Calculated properties

The (110) facet of antifluorite Li2S (4.0 Å thick film) was studied in r2SCAN, where its z_max − z_min of the slab's atomic positions equals 1.777 angstrom.
Within WC, ferroelectric NbLiO3 is found to have a theoretical Eg (direct) of 3.518 eV. Experimentally, NbLiO3 (R3c) has a smallest direct gap of 3.8 eV (single crystal, optical absorption).
Within PBE, bcc Fe (Im-3m) is found to have a density of states N(E) averaged over approximately EF ± 0.4 eV of 0.935 states/eV per atom, a DOS spin polarization near EF of 30.68 % and a highest spin moment of any atom of 2.201 Bohr magnetons. Measurements on Fe (Im-3m) find an ordered moment of 2.175 μB (α, for Fe, 300 K, spin moment).
Within rev-vdW-DF2, Pb substituting for Al in LuAl3 (P63/mmc) (1 in 18) is found to have a density of states N(E) averaged over approximately EF ± 0.4 eV of 0.333 states/eV per atom.
Within PET-MAD-S 1.6 (machine-learned potential), Ti2SiGe3 (No. 13) is found to have an atomic volume of 15.4 A^3/atom.
Within LDA, a substitutional Ge impurity at the Al site (site 2 of 2) in AlH3 (No. 58) (8.33% Ge substitution) (remark: doubtful) is found to have a total magnetic moment per cell of 0.023 Bohr magnetons and a highest spin moment of any atom of 0.002 Bohr magnetons.
luzonite Ga3AlAs4 (No. 215) was studied in r2SCAN (remark: doubtful: it includes the strain energy of another functional's geometry), where its formation energy per atom equals -0.50 eV per atom.
Within GFN1-xTB (tight binding), a substitutional As impurity at the C site in Ge5C (No. 189) (25% As substitution) is found to have a density of states N(E) averaged over approximately EF ± 0.4 eV of 0.166 states/eV per atom.
Cd4SO3 (No. 215) was studied in PBE+D3(BJ) (remark: doubtful), where its Voigt–Reuss–Hill shear modulus equals 13.04 GPa, its E_Hill equals 37.31 GPa, its Poisson's ratio (Voigt–Reuss–Hill average) equals 0.431, its aggregate compressional wave velocity VP equals 4.249 km/s, its shear sound speed (polycrystalline) equals 1.484 km/s and its elastic Debye temperature θD equals 189.6 K.
TiHf3O8 (No. 121) was studied in PBEsol, where its largest normal-mode wavenumber at the simulation cell's Brillouin-zone center equals 736.9 cm^-1.
Within PET-OMat-S (machine-learned potential), GaInNAs (No. 156) is found to have a bulk modulus B of 67 GPa.
A substitutional As impurity at the Te site in B2CTe (No. 160) (14.3% As substitution) was studied in rev-vdW-DF2, where its unit-cell parameter a equals 3.058 angstrom, its unit-cell parameter c equals 18.41 angstrom, its mean dopant–neighbour distance over the 3 closest atoms equals 2.034 angstrom and its relative change in mean atomic volume equals -1.503 %.
Within PBEsol, a neutral H-site vacancy (site 1 of 2) in alpha-LiH2N (64-atom host supercell, chemical potentials taken from the elemental phases) is found to have a ΔEf of 2.61 eV.
Within PBEsol, the (11-20) facet of wurtzite CuCl (7.4 Å thick film) is found to have an ionization energy of 5.35 eV.
Within SevenNet-l3i5 (machine-learned potential), a substitutional Sb impurity at the W site in MoWSe2Te2 (No. 156) (site fraction 1/4) (remark: doubtful: it includes the strain energy of another functional's geometry) is found to have a substitution energy of 2.31 eV.
Al2PAs (P-4m2) was studied in PBEsol, where its unit-cell parameter a equals 3.946 angstrom and its unit-cell parameter c equals 5.577 angstrom.